Q: What does DFT-r2SCAN give for HgC4N2H4Br2 in C2/m (remark: doubtful)?
A: The cell length b is 7.858 Å and the average nearest-neighbour interatomic distance is 1.479 Å.

Task: estimate the r2SCAN+D3(BJ) result for Ag-site Li in AgCNO in P21/m (site fraction 1/8) (remark: doubtful).
Answer: cell length b 6.227 Å, c 5.401 Å and ⟨dNN⟩ (dopant site, 2-fold coordination) 1.989 Å

Q: What does r2SCAN+rVV10 give for Ru substituting for S (site 2 of 3) in HfS3 in P21/m (16.7% Ru) (remark: doubtful)?
A: The cell length b is 3.642 Å.

Q: What does DFT-r2SCAN give for vanadium-site Sb in alpha-vanadium pentoxide (site fraction 1/8) (remark: doubtful)?
A: The cell length b is 11.63 Å, the c is 4.336 Å and the ΔV/V (per-atom volumes) is 1.158 %.

Q: What does DFT-r2SCAN give for In-site Si (site 5 of 5) in GaIn7S8 in Pm (doped with 14.3% silicon)?
A: The cell length b is 7.760 Å, the c is 10.93 Å, the ⟨dNN⟩ (dopant site, 4-fold coordination) is 2.370 Å and the ΔV/V (per-atom volumes) is -9.158 %.

Q: What does r2SCAN+D3(BJ) give for CuF2O2 in C2/m?
A: The cell length b is 2.914 Å and the interaxial angle β in the conventional cell is 93.38 °.

Q: What does r2SCAN+D3(BJ) give for BrIZr in Cm?
A: The cell length b is 3.626 Å, the c is 6.638 Å, the mass density is 5.542 g/cc, the average nearest-neighbour interatomic distance is 2.820 Å and the Br–neighbour distance averaged over the 3 closest atoms is 2.805 Å.

Q: What does DFT-r2SCAN give for Li-site Zn (site 2 of 2) in wurtz-kesterite CoLi2S4Sn (site fraction 1/8) (remark: doubtful)?
A: The cell length b is 6.742 Å.